First-principles data

Compound; Space group; Case; Method; Remark; Result; measured
monoclinic Cd2MgO4Zn; Cm; N_O center (site 6 of 8), 12.5% N; r²SCANh; doubtful: the cell isn't fully relaxed; "calculated gap between the highest occupied and lowest unoccupied levels 0.000 eV; net spin magnetization integrated over the cell 1 μB; largest local spin magnetic moment μ_spin 0.753 μB"; -
rhombohedral C2Ge7Si5; R3m; V_Ge^{0} center (site 7 of 7), 42-atom cell; DFT-PBEsol; -; average DOS within approximately ±0.4 eV of the Fermi level 0.188 states/eV per atom; -
orthorhombic Cs2Fe4P3Sb; Amm2; -; WC; doubtful: it includes the strain energy of another functional's geometry; mixing enthalpy with respect to I4/mmm CsFe2P2 and I4/mmm CsFe2Sb2 50.66 meV atom⁻¹; -
FeIn2Se4; I-42m; -; r²SCAN+rVV10; -; "average DOS within approximately ±0.4 eV of the Fermi level 0.126 states/eV per atom; electron spin polarization in an energy window around E_F -98.51 %; largest local spin magnetic moment μ_spin 3.436 μB"; -
cubic AlAu2Zr; Fm-3m; Hf_Zr center, 1 in 8; DFT (LDA); -; average DOS within approximately ±0.4 eV of the Fermi level 0.358 states/eV per atom; -
Mn2B; I4/mcm; O substituting for B, 12.5% O; hybrid DFT (HSE06); -; average DOS within approximately ±0.4 eV of the Fermi level 0.548 states/eV per atom; -
Hf3Ti3GeSi2; P31m; Ta substituting for Hf, 1 in 9; DFT-PBEsol; -; substitution energy 0.33 eV; -
trigonal Hf3SSe9Zr2; P3m1; Sb_Se center (site 1 of 9), 1 in 36; HSE06+D3(BJ); doubtful; "net spin magnetization integrated over the cell 0.000 μB; largest local spin magnetic moment μ_spin 0.000 μB"; -
HfNi5RuZn; Amm2; -; DFT-PBEsol; -; "average DOS within approximately ±0.4 eV of the Fermi level 1.082 states/eV per atom; G_VRH 58.48 GPa; VRH Young's modulus 160.2 GPa; frequency of the highest optical mode at Γ in the computed cell 274.8 cm^-1; mixing enthalpy with respect to P-6m2 HfNi6Zn and P-6m2 HfRu6Zn 29.88 meV atom⁻¹; Poisson's ratio (Voigt–Reuss–Hill average) 0.369"; -
cubic Cs3FO4S; P-43m; H_i^{0} center, 36-atom cell; DFT-PBEsol; -; net spin magnetization integrated over the cell 1 μB; -
YSc2InN; P4/mmm; -; r²SCAN+rVV10; -; average DOS within approximately ±0.4 eV of the Fermi level 0.475 states/eV per atom; -
tetragonal HgZr; P4/mmm; -; DFT (r2SCAN); -; "lattice parameter a 3.155 Å; unit cell dimension c 4.268 Å; volumetric mass density 11.41 g/cm3; average nearest-neighbour interatomic distance 3.087 Å; mean nearest-neighbour (NN) distance of zirconium for a coordination number of 12 3.110 Å"; a = 3.15, c = 4.17 Å (tetragonal, AuCu type)
monoclinic Ga2NbV2; C2/m; v_Nb^{0} center, 30-atom cell, from the pure elements; DFT-PBEsol; -; formation energy E_f 2.44 eV; -
Cs3I5Rb2; -; (100)-cut slab, about 8 Å thick ({211} on the underlying cubic axes), with Na for the outermost Cs; hybrid DFT (HSE06); -; E_vac − E_CBM 1.82 eV; -
Sn2CN2O; Pccn; Ge substituting for N, 1 in 16; DD-RSH-CAM; doubtful; calculated largest energy gap near the Fermi level 1.028 eV; -
tetragonal GaNi2Pt; I-4m2; Pt_Ni^{0} center (site 2 of 2), 32-atom cell, from the pure elements; PET-OMat-S (machine-learned potential); -; formation energy E_f 0.25 eV; -
orthorhombic NbNiTa(100) surface; Fddd; 5.0 Å film; hybrid DFT (HSE06); -; work function φ 4.24 eV; -
CsCOF3; P21/c; -; DFT (r2SCAN); -; "calculated largest energy gap near the Fermi level 6.934 eV; calculated gap between the highest occupied and lowest unoccupied levels 6.934 eV"; -
triclinic Pb5Se7Sn2; P-1; -; DFT (r2SCAN); -; calculated gap between the highest occupied and lowest unoccupied levels 0.116 eV; -
orthorhombic FeGe3Mn2; Cmmm; V_Ge^{0} center (site 1 of 2), 36-atom cell, from the pure elements; SevenNet-0 (machine-learned potential); -; formation energy E_f 1.75 eV; -
monoclinic Ga5Mg(110) surface; C2/m; 11.0 Å film; hybrid DFT (HSE06); -; work function φ 4.23 eV; -
Ca2Pd2Au3; C2/m; -; HISS; -; average DOS within approximately ±0.2 eV of the Fermi level 0.252 states/eV per atom; -
tetragonal FeMn4Ni5; P4/mmm; -; PET-OMat-S (machine-learned potential); without LO-TO splitting; ω_max(Γ) 256 cm^-1; -
hexagonal AgAu5(10-10) surface; P-62m; 17.2 Å film; hybrid DFT (HSE06); -; work function φ 4.89 eV; -
monoclinic Pb4SSe2Te; P21/m; -; hybrid DFT (HSE06); -; "volumetric mass density 7.975 g/cm3; average nearest-neighbour interatomic distance 3.061 Å; lattice parameter a 7.591 Å; unit-cell edge length b 4.386 Å; unit cell dimension c 14.55 Å; lattice parameter β (conventional cell) 99.93 deg"; -
triclinic Bi5O12Sc2Y; P1; -; DFT-PBEsol; -; calculated energy band gap 2.36 eV; -
cubic MgPo; F-43m; -; PET-MAD-S 1.6 (machine-learned potential); -; "G_VRH 11.36 GPa; VRH Young's modulus 30.36 GPa; C11 40.48 GPa; C12 26.19 GPa; C44 15.49 GPa; Poisson's ratio (Voigt–Reuss–Hill average) 0.337"; -
Ta2Ni3; P4/nmm; -; DFT (r2SCAN); -; average DOS within approximately ±0.4 eV of the Fermi level 0.462 states/eV per atom; -
HfPd2Sn; -; (110)-cut slab, about 9 Å thick; rMS-RPBEl; -; average DOS within approximately ±0.2 eV of the Fermi level 0.573 states/eV per atom; -
Y4ZnAl3; P4/mmm; (110) surface, 10.0 Å film; hybrid DFT (HSE06); -; calculated energy band gap 0.00 eV; -
rhombohedral C3N4Ti7; R-3m; -; DFT (r2SCAN); -; E_f -1.60 eV/atom; -
hexagonal C2Hf4InSb(11-20) surface; P-6m2; 5.0 Å film; DFT-PBEsol; -; average DOS within approximately ±0.2 eV of the Fermi level 0.604 states/eV per atom; -